Computed values

Within PBEsol on HSE06 geometries, Al on Hf's site next to a vacancy of O in monoclinic HfO2 (P21/c) (charge +2, spin 1/2, on the O site with 3 Hf at a mean 2.08 Å, about C1 symmetry, nucleus: Hf with 7 O at 2.03 to 2.26 Å, 4.32 Å from the atom with the most spin) is found to have a Voronoi spin population of the atom of 0.004 electrons.
A Cu(Si) center in 4H-carborundum (P63mc) (4H polytype, charge -1, spin 1, on the hexagonal site of Si, about C3v symmetry, nucleus: Si with 4 C at 1.85 to 1.90 Å, 3.06 Å from the atom with the most spin, mean of 6 alike) was studied in PBEsol on HSE06 geometries (remark: not fully relaxed), where its Voronoi spin population of the atom equals 0.018 electrons.
Within PBEsol on HSE06 geometries, the Pt(Si)–C(i) pair in diamond cubic elemental silicon (Fd-3m) (charge -1, spin 1/2, about Cs symmetry, nucleus: Pt with 5 Si at 2.35 to 2.51 Å, part of the defect, 3.47 Å from the atom with the most spin) (remark: another electronic state than HSE06's) is found to have a Voronoi spin population of the atom of 0.091 electrons.
Within r²SCAN on HSE06 geometries, the B(Si)–P(Si) pair in β-trisilicon tetranitride (charge +1, spin 1/2, about C1 symmetry, nucleus: B with 4 N at 1.56 to 1.71 Å, part of the defect, 1.71 Å from the atom with the most spin) is found to have a Voronoi spin population of the atom of -0.012 electrons.
The B(Si)–C(Si) pair in low quartz (silicon(IV) oxide) (charge 0, spin 1/2, about C1 symmetry, nucleus: Si with 4 O at 1.60 to 1.66 Å, 1.66 Å from the atom with the most spin) was studied in DD-PBE0 on HSE06 geometries, where its Voronoi spin population of the atom equals 0.001 electrons.
Within r²SCAN on HSE06 geometries, Si on Hf's site in HfZrO4 (Pc) (polar orthorhombic phase, Hf and Zr in alternate (001) planes, charge -1, spin 1/2, about C1 symmetry, nucleus: Hf with 7 O at 2.11 to 2.26 Å, 3.28 Å from the atom with the most spin) is found to have a Voronoi spin population of the atom of 0.008 electrons.
A Fe(Ga) center in wurtzite gallium mononitride (charge 0, spin 5/2, about C3v symmetry, nucleus: Fe with 4 N at 1.96 to 1.97 Å, part of the defect and with the most spin) was studied in HSE06 hybrid DFT, where its Voronoi spin population of the atom equals 4.136 electrons, its PAW-sphere s spin population of the atom equals 0.017 electrons, its spin-up minus spin-down p occupation in the atom's PAW sphere equals 0.091 electrons and its d-projected spin magnetization within the atom's PAW sphere equals 3.935 electrons.